Calculated properties

an isolated slab with 6 metal-atom layers built from bulk P42/nmc HfO$_2$ in the (101) orientation (indices based on a 3.6 × 3.6 × 5.2 Å unit cell, 1×2 in-plane supercell, no adsorbates) was studied in r²SCAN+rVV10 (remark: not checked against measurements), where its energy of the crystal that it was cut from relative to the bulk monoclinic (P21/c) phase equals 127.8 meV per cation. Within PBEsol on r²SCAN+rVV10 geometries, an unsupported 6-cation-layer ZrO$_2$ (100) slab cleaved from the centrosymmetric orthorhombic Pbcn phase (hkl relative to a 5.0 Å × 5.6 Å × 5.2 Å cell, unpassivated) (remark: not checked against measurements) is found to have an energy of the crystal that it was cut from relative to the bulk monoclinic (P21/c) phase of 159.5 meV per cation. a free-standing (111) film of 5 cation layers cut from polar orthorhombic (Pca21) Hf0.5Zr0.5O2 (polar axis c, Hf and Zr in alternate planes, with 1 H2O taken up on each face per 45 Å² cell) was studied in LDA on r²SCAN+rVV10 geometries (remark: not checked against measurements), where its energy of the crystal that it was cut from relative to the bulk monoclinic (P21/c) phase equals 43.3 meV per cation.